## ceria (CeO₂), manganese-for-cerium substitution, chemical potentials referenced to the elemental phases
rev-vdW-DF2 with HSE06 band edges results
remark: not checked against measurements
defect formation energy at mid-gap: 7.70 eV
defect charge state q (EF at midgap): -1 e